DFT results

HSE06-D3(BJ)//r2SCAN+rVV10 gives the reaction BH3(g) → BH2* + H* (dissociative adsorption) at two neighbouring top atoms (bare Si and bare Si) on otherwise hydrogen-terminated Si(111) surface (1.15 nm² surface cell) (remark: not checked against measurements) an adsorption energy before reaction (negative if bound) of -1.29 eV and an energy of the product relative to the separated reactants of -2.32 eV.